## Si⁰ → Si²⁺ → O hop of Te in Si(001)/SiO2 interface model B (entry 21, d_Si-Si = 2.35 Å, θ_Si-O-Si = 142°, strain ε = -1.5%, q = +1)
PET-MAD (a learned potential) results
energy change in the hop: 1.39 eV
migration barrier: 2.41 eV

## Si³⁺–Si³⁺–O jump of Pd in model B of the SiO2/Si(001) interface (entry 1, 2.26 Å Si–Si bond, 123° Si–O–Si angle)
r²SCAN (CP2K, relaxed) results
energy change in the hop: 3.42 eV
migration barrier: 3.53 eV

## Al hopping along Si¹⁺-Si³⁺-O at a rough Si(001)/SiO2 interface (entry 16: Si-Si 2.34 Å, Si-O-Si 138°)
PET-MAD (a learned potential) results
energy change in the hop: -0.385 eV
migration barrier: 1.98 eV

## Tl hopping along Si³⁺-Si³⁺-O in amorphous SiO2 with an oxygen vacancy (entry 2: Si-Si 2.32 Å, Si-O-Si 117°) at +0.2% strain
PET-MAD (a learned potential) results
energy change in the hop: -2.18 eV
migration barrier: 0.492 eV

## P hopping along Si²⁺-S(for O)-Si⁴⁺ at a Si(001)/SiO2 interface, model B (across 29: Si-O-Si 160°) with charge +1
PET-MAD (a learned potential) results
energy change in the hop: -0.608 eV
migration barrier: 0.195 eV

## germanium jump along Si(IV)-O-Si(IV) linkage 27 (bond angle 131°) in model G of amorphous SiO2 strained by +4.5%
PET-MAD (a learned potential) results
energy change in the hop: 0.0372 eV
migration barrier: 0.298 eV

## H migration along Si⁰–Ge–CH2 (Ge on the Si²⁺ site, CH2 on the O site) at the Si(110)/SiO2 interface under +5.5% strain (model H, entry 20, Si–Si = 2.40 Å, ∠Si–O–Si = 129°)
PET-MAD (a learned potential) results
energy change in the hop: 0.310 eV
migration barrier: 1.62 eV

## O-Ge-O migration pathway of Be at the Si(110)–SiO2 boundary with Ge in place of Si⁴⁺ and +4.0% applied strain (structural model B, 129° and 139° Si-O-Si angles around site 8)
PET-MAD (a learned potential) results
energy change in the hop: -0.137 eV
migration barrier: 0.591 eV

## single Li hop via Si⁰-Si²⁺-O (Si(001)/SiO2 interface, model A, entry no. 12, r(Si-Si) = 2.33 Å, θ(Si-O-Si) = 138°, strain ε = +2.0%)
PET-MAD (a learned potential) results
energy change in the hop: 0.541 eV
migration barrier: 0.762 eV

## C jump along the Si3+–O–Si4+ linkage in SiO2/Si(110) interface model D (across site 32, Si–O–Si bond angle of 178°)
PET-MAD (a learned potential) results
energy change in the hop: 1.97 eV
migration barrier: 2.01 eV

## O hopping along Sn(for Si⁰)-Si²⁺-CH2(for O) at a Si(001)/SiO2 interface, model A (entry 10: Si-Si 2.37 Å, Si-O-Si 138°) at -5.0% strain
PET-MAD (a learned potential) results
energy change in the hop: 0.842 eV
migration barrier: 3.43 eV

## As jump across Si(II)-O-Si(IV) bridge no. 21 (bond angle 148°) in model A of the SiO2/Si(001) interface
HSE06 (VASP, on relaxed structures) results
energy change in the hop: 0.492 eV
migration barrier: 1.07 eV

## selenium migrating along Si⁰-Si²⁺-O (entry 21, with 2.35 Å Si-Si bond and 142° Si-O-Si angle) at the model B interface between (001) silicon and SiO2 at a strain of -4.2%
PET-MAD (a learned potential) results
energy change in the hop: 2.34 eV
migration barrier: 2.34 eV

## Si⁰ → Si³⁺ → O diffusion pathway of B at the rough Si(001)–SiO2 boundary (entry 1, Si–Si = 2.35 Å, Si–O–Si = 115°)
PET-MAD (a learned potential) results
energy change in the hop: 0.296 eV
migration barrier: 1.33 eV

## S migration along Si²⁺–O–Si³⁺ at the Si(111)/SiO2 interface (model A, across site 12, Si–O–Si angle 135°)
PET-MAD (a learned potential) results
energy change in the hop: 0.208 eV
migration barrier: 0.865 eV

## interfacial Si hop in Si(001)/SiO2 at ε = -3.0% (model B, path O-Si⁴⁺-O around site 1, θ(Si-O-Si) = 123°, 150°)
r²SCAN (CP2K, relaxed) results
energy change in the hop: -0.856 eV
migration barrier: 0.428 eV